Calculated properties

Within scalar-relativistic CCSD(T), an isolated pair of neutral Ni atoms (lowest electronic state found, head-on collision, by centre-of-mass energy) (remark: not checked against measurements) is found to have a distance of closest approach at 10 eV of 1.374 Å, a distance of closest approach at 30 eV of 1.178 Å, a distance of closest approach at 100 eV of 0.946 Å, a distance of closest approach at 300 eV of 0.732 Å, a distance of closest approach at 1000 eV of 0.526 Å and a distance of closest approach at 3000 eV of 0.377 Å.